Computed values

Task: estimate the SevenNet-0 (machine-learned potential) result for InAuGe2O6 (space group R3).
Answer: elastic constant C44 33.38 GPa, Poisson's ratio (Hill average) 0.310, longitudinal speed of sound in a polycrystal 4.588 km/s, transverse speed of sound in a polycrystal 2.406 km/s and elastic Debye temperature 356.4 K

Q: What does PBEsol give for SnRhHfLi (space group F-43m)?
A: The elastic constant C44 is 100.0 GPa, the Poisson's ratio (Hill average) is 0.275, the longitudinal speed of sound in a polycrystal is 4.816 km/s, the transverse speed of sound in a polycrystal is 2.681 km/s and the elastic Debye temperature is 351.2 K.

Q: What does r2SCAN give for Tl2CuAgS4 (space group I-42m)?
A: The elastic constant C44 is 25.70 GPa, the Poisson's ratio (Hill average) is 0.366, the longitudinal speed of sound in a polycrystal is 3.659 km/s, the transverse speed of sound in a polycrystal is 1.682 km/s and the elastic Debye temperature is 195.8 K.

Task: estimate the PBEsol result for Ga6P2AsSb3 (space group P3m1).
Answer: elastic constant C44 32.55 GPa, Poisson's ratio (Hill average) 0.249, Vickers hardness (empirical estimate) 5.621 GPa, longitudinal speed of sound in a polycrystal 4.643 km/s, transverse speed of sound in a polycrystal 2.684 km/s and elastic Debye temperature 304.8 K